DFT results

formula; space group; system; method; result
trigonal In3NAs2; P3m1, No. 156; -2% biaxial strain in the (10-10) plane; GGA-PBEsol; "density of states within about 0.2 eV of the Fermi level 0.116 states/eV per atom; energy relative to the unstrained cell 6.294 meV/atom; mean in-plane stress, positive in tension -2.156 GPa"
cubic TiPtNiAl; F-43m, No. 216; -; HSE; formation energy -0.9 eV/atom